Computed values

A neutral Ir_Al center (8-fold site) in Al4NiIrRu2 [R-3m] (32-atom cell, chemical potentials of the pure elements) was studied in DFT-PBEsol, where its energy of formation equals 2.7 eV. A neutral Pt vacancy (next to 10 Pt and 2 W) in WPt5 [R32] (24-atom cell, W-rich) was studied in SOGGA, where its energy of formation equals 1.3 eV. Within PET-MAD-S 1.6 (machine-learned potential), a neutral v_Al center (14-fold site) in Al3Ni2V [P4/mmm] (24-atom cell, chemical potentials of the pure elements) is found to have an energy of formation of 2.2 eV. A neutral V_O center in AgSrO2 [P4/mmm] (32-atom cell, chemical potentials of the pure elements) was studied in r²SCAN+D3(BJ)-ATM, where its energy of formation equals 1.9 eV. Within DFT-r2SCAN, a neutral V_Ge center in AlLaGeO5 [C2/c] (48-atom cell, chemical potentials of the pure elements) is found to have an energy of formation of 7.4 eV. A neutral Al_Sc center (site 2 of 2) in AlSc4YN6 [C2/m] (36-atom cell, chemical potentials of the pure elements) was studied in BEEF-vdW (remark: doubtful: it includes the strain energy of another functional's geometry), where its energy of formation equals 1.8 eV. Within rev-vdW-DF2, a neutral V_La center (3-fold site) in La8Ge5Sb [I-4] (28-atom cell, chemical potentials of the pure elements) is found to have an energy of formation of 2.9 eV. A neutral K-on-Rb antisite in Rb2KCu3As2 [R-3m] (32-atom cell, from the pure elements) was studied in DFT (LDA) (remark: doubtful: it includes the strain energy of another functional's geometry), where its energy of formation equals -0.1 eV. Within MACE-MPA-0 (machine-learned potential), a neutral V_In center (site 2 of 4) in In4NAs3 [P21] (32-atom cell, chemical potentials of the pure elements) is found to have an energy of formation of 1.2 eV. Within DFT-PBEsol, a neutral Pt_Sc center in Pt9VSc2 [P4/mmm] (24-atom cell, chemical potentials of the pure elements) is found to have an energy of formation of 4.4 eV. A neutral Ge vacancy (site 1 of 7) in Ge7Si2C3 [Cm] (36-atom cell, from the pure elements) was studied in PET-OMAD-S (machine-learned potential), where its energy of formation equals 0.8 eV. Within DFT-PBEsol, a neutral Cu vacancy (site 3 of 5) in AgCu9 [Pmmm] (40-atom cell, Cu-rich) is found to have an energy of formation of 0.9 eV. A neutral Pd-on-In antisite in Zr3Pd2In [P4/mmm] (24-atom cell, from the pure elements) was studied in MS-PBEl (remark: doubtful: it includes the strain energy of another functional's geometry), where its energy of formation equals 0.1 eV. A neutral V_P center (site 1 of 2) in ordered AlP0.5As0.25Sb0.25 [I-4] (40-atom cell, chemical potentials of the pure elements) was studied in LAK (remark: doubtful: it includes the strain energy of another functional's geometry), where its energy of formation equals 3.8 eV. A neutral Sc vacancy (3-fold site) in Sc4BiAs2 [P21/m] (28-atom cell, from the pure elements) was studied in PET-MAD-S 1.6 (machine-learned potential), where its energy of formation equals 2.4 eV. A neutral V_Sc center in Zn3Pt4ScSr2 [P-4m2] (40-atom cell, chemical potentials of the pure elements) was studied in r²SCAN+SOC (remark: doubtful: it includes the strain energy of another functional's geometry), where its energy of formation equals 2.7 eV.